Ga2AlBN4 (P-42m), under +2.25% shear between [100] and [001] / r2SCAN / calculated smallest direct gap: 3.350 eV
MgLu2O4 (Cmce) / HSE06 / calculated smallest direct gap: 5.415 eV
Cs2BiOF5 (I4mm), on the lattice of Cs2VOF5 / HSE06 / calculated smallest direct gap: 3.497 eV
Ga4GeAs2Se (I-42m) / HSE06 / calculated smallest direct gap: 1.187 eV / hole mass (harmonic mean over directions): 0.138 m_e